HISS predicts that a C vacancy near the SiO<sub>2</sub>/4H-SiC(1-100) interface (4H-SiC side of interface 1, depth 2.0 Å, site with 4 Si neighbors) (remark: one site in one model; the defect moves or rebonds away from this site; includes a wider rearrangement of the stack; the same calculation in HSE06 missed its lab check) has a (+2/+1) charge transition level above the VBM of 4H-SiC of 1.82 eV.
HSE06 predicts that interstitially incorporated C close to where the Al<sub>2</sub>O<sub>3</sub> film meets the 4H-SiC(0001) substrate (d = 5.4 Å into 4H-SiC, interface 2, 4H-SiC (000-1) (C face)/Al<sub>2</sub>O<sub>3</sub>, q = +2: bonded to 1 C + 2 Si, q = -2: bonded to 4 Si) (remark: one site in one model; its depth differs with its charge; this method missed its lab check) has a (+2/+1) charge transition level above the VBM of 4H-SiC of 0.84 eV, an E<sub>C</sub> − ε(+2/+1) of 4H-SiC of 2.30 eV, a Fermi level above the amorphous Al<sub>2</sub>O<sub>3</sub> VBM at which charge states +2 and +1 have equal formation energy of 3.40 eV, a CTL (+2/+1) depth below the a-Al<sub>2</sub>O<sub>3</sub> CBM of 2.04 eV, a (0/-1) charge transition level above the VBM of 4H-SiC of 2.62 eV and an E<sub>C</sub> − ε(0/-1) of 4H-SiC of 0.52 eV.